Calculated properties

SOGGA predicts that CaLaAuZn [F-43m] (remark: without LO-TO splitting) has a maximum zone-center phonon frequency (no LO-TO splitting) of 177 1/cm.
vdW-DF gives HfMnAu$_{4}$ [P4/mmm] (at p = 4 GPa) a density of states within about 0.2 eV of the Fermi energy of 0.426 states/eV per atom, an electron spin polarization in an energy window around E$_{F}$ of 10.85 % and a maximum site-projected spin moment of 4.071 μ_B.
PBEsol gives BaSrZnB$_{2}$O$_{6}$ [Cm] a cell volume per atom of 11.9 A^3/atom.
r2SCAN gives ordered Sn$_{0.25}$Si$_{0.75}$ [P-6m2] (uniaxial [0001] strain of -0.5%) a density of states within about 0.2 eV of the Fermi energy of 0.094 states/eV per atom, a strain energy E$_{s}$ of 0.341 meV atom⁻¹ and a uniaxial stress (+ tensile, − compressive) of -0.890 GPa.
BLYP gives CaLaPd [I4mm] a cell volume per atom of 30.9 A^3/atom.
HSE06 gives RbMgBi [P4/nmm] a cell volume per atom of 36.1 A^3/atom.
LDA predicts that RaMg$_{2}$SeS$_{2}$ [Immm] (remark: doubtful: it includes the strain energy of another functional's geometry) has an E$_{form}$ of -1.66 eV per atom.
PBEsol predicts that KNbS3 [R-3] has a CBM effective mass of 2.13 m_0.